Computed values

A substitutional manganese dopant (MnSi) in diamond cubic elemental silicon (Fd3̄m, cubic) (spin state with total moment 2 μB for defect charge +1 and 3 μB for defect charge 0) was studied in DD-r²SCAN (remark: may be a broken-symmetry spin state; from an extrapolated curve; such barriers missed their lab check, and real ones can be far lower), where its classical electron trapping barrier from configuration-coordinate potential energy curves, defect charge +1 before capture equals 1.80 eV and its classical h⁺ capture barrier (CCD curve crossing, q_initial = 0) equals 0.07 eV.

H_i in amorphous InGaZnO₄ generated with a cooling rate of 270 K/ps (structure 6, 168 atoms per cell) was studied in HSE06 (relaxed in HSE06) + transition-state theory with r²SCAN prefactors (remark: a learned potential made the glass; the activation energy is too high, to judge by measurements), where its lg(D / cm² s⁻¹) at 100 °C for q = +1 equals -19.6, its lg(D / cm² s⁻¹) at 200 °C for q = +1 equals -15.8, its lg(D / cm² s⁻¹) at 300 °C for q = +1 equals -13.4 and its lg(D / cm² s⁻¹) at 400 °C for q = +1 equals -11.7.

Within ωB97M-V/C-PCM//B3LYP-D4, the oxidative reaction of CH3C(O)OOH with the Si–Si linkage of the silicon model cluster SiH(SiH₃)(OH)–SiH₃ in aqueous medium (reactants plus 3 explicit H2O, etchant conc. 1 M, multistep oxidative route) (remark: this method missed its lab check) is found to have a relative Gibbs energy of the pre-reactive complex (25 °C, separated reactants as zero) of 23.0 kJ mol⁻¹, a free energy ΔG of the reaction intermediate referenced to infinitely separated reactants (adduct, 25 °C) of 77.5 kJ mol⁻¹, a relative Gibbs energy of TS2 at 25 °C (forming Si–O, breaking Si–Si and O–O, separated reactants = 0) of 91.1 kJ mol⁻¹ and a Gibbs free energy of the product complex relative to the separated reactants at 25 °C of -514.8 kJ mol⁻¹.

A surface Al atom (bonded to 5 O, and to N of the adsorbate; 1.9 Å below the adsorbate-free surface's top heavy atom) beside intact adsorbed HNMe2 on OH-terminated amorphous Al₂O₃ (7.2 OH nm⁻²) (adsorption density 0.90 nm⁻²) was studied in r²SCAN ΔSCF on r²SCAN+rVV10 geometries (remark: one small patch, and a learned potential made the glass; the surface is metastable, as it has a lower form), where its binding energy offset of the aluminum 2p3/2 photoemission peak from the substrate's own peak equals 0.54 eV, its ΔBE_initial(Al 2p3/2) vs. substrate peak equals 0.46 eV and its final-state contribution to the Al 2p3/2 core-level shift relative to the substrate peak equals 0.08 eV.

a single Al adatom on bare InP(110) (unreacted with the surface) was studied in PBEsol (remark: the same calculation in r2SCAN+rVV10 missed its lab check; may include a change of the surface itself), where its adatom adsorption energy vs. free atom, sign chosen so that positive means bound equals 2.69 eV.

An O atom (of a hydroxyl; neighbours In at 2.10 Å (which has 4 O), In at 2.29 Å (6 O), In at 2.38 Å (6 O); H at 1.002 Å; 1.0 Å from the defect) at interstitial H (charge +1; as a hydroxyl; nearest metals In at 2.5 Å, In at 2.7 Å, In at 2.8 Å, In at 2.8 Å and In at 2.9 Å) in amorphous In-Zn oxide (In:Zn = 5:1) was studied in HSE06 ΔSCF on r²SCAN geometries (remark: a learned potential made the glass; without the cell's charged background, about 0.2 eV higher per unit of positive charge), where its EB(O 1s) − ⟨EB(O 1s, defect-free film)⟩ equals 1.56 eV.

Within HSE06-D3//r²SCAN+rVV10, imidazole adsorbed on dried amorphous SiO2, with strained, exposed Si and 1.4 free OH per nm² (associative (non-dissociative) adsorption at 0.69 nm⁻²) (remark: the same calculation in r2SCAN+rVV10 missed its lab check; one small patch, and a learned potential made the glass; the surface is metastable, as it has a lower form) is found to have an adsorption energy, defined as E(adsorbate/surface) − E(surface) − E(free adsorbate) of -1.96 eV.

gaseous SnMe3(OMe) (name: methoxotrimethyltin) was studied in r²SCAN-D4//ωB97X-D3(BJ) (remark: not checked against measurements), where its vertical ionization energy equals 8.63 eV and its adiabatic ionization energy equals 8.31 eV.

The reaction BH* → B* + H* (decomposition of an adsorbed fragment; the group's H moves to a surface Si atom that is two bonds from its site) bridging the two atoms of one dimer (Si and Si) on otherwise clean pseudomorphic Si₀.₅Ge₀.₅(001)-2×1 on Si (−2.0% in-plane strain) (2.36 nm² surface cell) was studied in transition-state theory on HSE06-D3(BJ)//r²SCAN+rVV10 (remark: r2SCAN+rVV10 missed its lab check on barriers; one random arrangement of the alloy), where its log k (base 10, s⁻¹), 400 °C equals 0.2, its log k (base 10, s⁻¹), 600 °C equals 3.1, its log k (base 10, s⁻¹), 800 °C equals 4.9 and its log k (base 10, s⁻¹), 1000 °C equals 6.2.

Within PBEsol, TiO₂ with a rutile-type crystal structure ((111) epilayer at 25% of the pseudomorphic strain on IrO₂, SG C2/m) (remark: not checked against measurements; its symmetry isn't settled) is found to have a strain energy with respect to the stress-free structure of 1.8 meV per formula unit, an average in-plane stress σ_avg (> 0 for tension) of -0.5 GPa, a strain applied to the film plane via the basal-plane lattice parameter (tension positive) of -0.66 % and an in-plane strain ε∥ applied via c (> 0 for tension) of 1.83 %.

Within PBE0-D3(BJ)/SMD//B3LYP-D4 with no outer waters and a literature proton hydration energy, [Cu(OH)₂(H₂O)₃] = [Cu(OH)₃(H₂O)]⁻ + H₂O + H⁺ in water (remark: the same calculation in ωB97M-V/SMD missed its lab check; the method's mean absolute error on like measurements is 4.1 log units) is found to have a pK_a at 25 °C of 11.7.

Within transition-state theory on rev-vdW-DF2//r²SCAN+rVV10, the reaction [C2H5O]* + MoO2Cl2 → Cl* + [C2H5O]MoO2Cl at a full inhibitor layer of ethanol (bound by EtOH → C2H5O* + ½ H2; 5.7 per nm²) on clean Ru(0001) (lateral cell area 1.57 nm², under 10 Pa of gas) (remark: not checked against measurements; a higher saddle may lie on the way; a lower path may exist; from a constrained structure, not a true saddle; the adsorbed precursor is ionized, so this holds only at about one per cell; the top may be a constrained point on the way into the layer; with estimated vibrations) is found to have a lg(r_net / s⁻¹) per site, competing pathways excluded, T = 250 °C of -1.7, a lg(r_net / s⁻¹) per site, competing pathways excluded, T = 400 °C of -1.4 and a lg(r_net / s⁻¹) per site, competing pathways excluded, T = 550 °C of -1.2.